TM gives ordered Mg0.4Zn0.6Se0.6Te0.4 (R3m, #160) (remark: doubtful: it includes the strain energy of another functional's geometry) a formation enthalpy of -0.69 eV atom⁻¹.
LDA predicts that Ti3AuIn2 (P4/mmm) (-3% biaxial strain in the (001) plane) has a DOS within ~0.2 eV of EF of 1.027 states/eV per atom.
SCAN predicts that Mg2Lu2O5 (P6_3/mmc, #194) has a conduction-band effective mass of 0.40 m₀.
r²SCAN+D3(BJ) gives RuBi4Br2 (I4/m, #87) (+2% biaxial strain in the (110) plane) (remark: doubtful: the cells may differ in a second way, such as a distortion that only some of them made, so their differences needn't come from the stated change) a conduction-band effective mass of 0.59 m₀.
GFN1-xTB (tight binding) predicts that Bi3SbTe6 (R-3m, #166) has a volume of 30.1 Å³/atom.
r2SCAN predicts that LaY2Co4Sn2 (C2/m) has a volume of 20.5 Å³/atom.
r2SCAN predicts that Hf6VSb2 (P-62m, #189) (at 1.5 GPa) has a DOS within ~0.2 eV of EF of 0.726 states/eV per atom.
BEEF-vdW predicts that MnZn2 (Pmn2_1, #31) has a DOS within ~0.4 eV of EF of 0.638 states/eV per atom and a maximum local spin moment of 2.994 μ_B.
r2SCAN gives Tl3Bi (P6_3/mmc, #194) a formation enthalpy of 0.04 eV atom⁻¹.
PBEsol gives NiPd3Ge4 (Pm) a DOS within ~0.2 eV of EF of 0.285 states/eV per atom.
HSE06 gives RaHg2P2 (P-3m1, #164) (remark: doubtful: it includes the strain energy of another functional's geometry) a formation enthalpy of -0.38 eV atom⁻¹.
rev-vdW-DF2 predicts that ordered W0.25Mo0.75Se0.75Te1.25 (P3m1, #156) (+1.5% biaxial strain in the (0001) plane) has a volume of 24.0 Å³/atom.